When BaCuIrNi (R3m) is calculated with r2SCAN, the imaginary part of the interband dielectric function at 0.5 eV is 59, the imaginary part of the interband dielectric function at 0.75 eV is 27, the imaginary part of the interband dielectric function at 1 eV is 15, the imaginary part of the interband dielectric function at 1.25 eV is 17, the imaginary part of the interband dielectric function at 1.5 eV is 21 and the imaginary part of the interband dielectric function at 2 eV is 21. We ran r2SCAN on NiSi3Sr (I4mm) and found that its imaginary part of the interband dielectric function at 0.5 eV is 60, its imaginary part of the interband dielectric function at 0.75 eV is 38, its imaginary part of the interband dielectric function at 1 eV is 37, its imaginary part of the interband dielectric function at 1.25 eV is 25, its imaginary part of the interband dielectric function at 1.5 eV is 14 and its imaginary part of the interband dielectric function at 2 eV is 15. We ran r2SCAN+rVV10 on Ba2La4O2Sb3 (I4/mmm) and found that its imaginary part of the interband dielectric function at 3 eV is 9.5 and its imaginary part of the interband dielectric function at 5 eV is 7.0. When AlCrFeMn (R3m) is calculated with r2SCAN, the imaginary part of the interband dielectric function at 0.5 eV is 67, the imaginary part of the interband dielectric function at 0.75 eV is 54, the imaginary part of the interband dielectric function at 1 eV is 39, the imaginary part of the interband dielectric function at 1.25 eV is 34, the imaginary part of the interband dielectric function at 1.5 eV is 28 and the imaginary part of the interband dielectric function at 2 eV is 26. When Be2Ru (P6_3/mmc) is calculated with r2SCAN, the imaginary part of the interband dielectric function at 3 eV is 16 and the imaginary part of the interband dielectric function at 5 eV is 6.2. When GaIrV2 (Immm) is calculated with r2SCAN, the imaginary part of the interband dielectric function at 0.5 eV is 57, the imaginary part of the interband dielectric function at 0.75 eV is 42, the imaginary part of the interband dielectric function at 1 eV is 34, the imaginary part of the interband dielectric function at 1.25 eV is 32, the imaginary part of the interband dielectric function at 1.5 eV is 30 and the imaginary part of the interband dielectric function at 2 eV is 27. We ran r2SCAN on CGaTeY4 (Cmcm) and found that its imaginary part of the interband dielectric function at 3 eV is 9.2 and its imaginary part of the interband dielectric function at 5 eV is 7.1. When NSr2Tl (Cmcm) is calculated with r2SCAN+rVV10, the imaginary part of the interband dielectric function at 3 eV is 8.0 and the imaginary part of the interband dielectric function at 5 eV is 3.2. When B32 sodium thallide is calculated with r2SCAN, the imaginary part of the interband dielectric function at 0.5 eV is 36, the imaginary part of the interband dielectric function at 0.75 eV is 28, the imaginary part of the interband dielectric function at 1 eV is 24, the imaginary part of the interband dielectric function at 1.25 eV is 30, the imaginary part of the interband dielectric function at 1.5 eV is 36 and the imaginary part of the interband dielectric function at 2 eV is 23. We ran r2SCAN on LiPaPt6 (P4/mmm) and found that its imaginary part of the interband dielectric function at 3 eV is 19 and its imaginary part of the interband dielectric function at 5 eV is 11. We ran r2SCAN+rVV10 on NaCl-type praseodymium phosphide and found that its imaginary part of the interband dielectric function at 3 eV is 8.6 and its imaginary part of the interband dielectric function at 5 eV is 8.6. We ran r2SCAN on Zr4SiC2 (Cmcm) and found that its imaginary part of the interband dielectric function at 0.5 eV is 40, its imaginary part of the interband dielectric function at 0.75 eV is 24, its imaginary part of the interband dielectric function at 1 eV is 25, its imaginary part of the interband dielectric function at 1.25 eV is 21, its imaginary part of the interband dielectric function at 1.5 eV is 16 and its imaginary part of the interband dielectric function at 2 eV is 15. We ran r2SCAN on hcp Au (P63/mmc) and found that its imaginary part of the interband dielectric function at 3 eV is 7.4 and its imaginary part of the interband dielectric function at 5 eV is 4.4. When Pd2PtZn4 (Cmmm) is calculated with r2SCAN, the imaginary part of the interband dielectric function at 0.5 eV is 56, the imaginary part of the interband dielectric function at 0.75 eV is 52, the imaginary part of the interband dielectric function at 1 eV is 55, the imaginary part of the interband dielectric function at 1.25 eV is 33, the imaginary part of the interband dielectric function at 1.5 eV is 21 and the imaginary part of the interband dielectric function at 2 eV is 11. We ran r2SCAN+U on CoIrO8Rh2 (P2/m) and found that its imaginary part of the interband dielectric function at 3 eV is 6.4 and its imaginary part of the interband dielectric function at 5 eV is 6.5. We ran r2SCAN on Au5Sn2Sr2 (C2/m) and found that its imaginary part of the interband dielectric function at 0.5 eV is 61, its imaginary part of the interband dielectric function at 0.75 eV is 45, its imaginary part of the interband dielectric function at 1 eV is 37, its imaginary part of the interband dielectric function at 1.25 eV is 31, its imaginary part of the interband dielectric function at 1.5 eV is 23 and its imaginary part of the interband dielectric function at 2 eV is 16.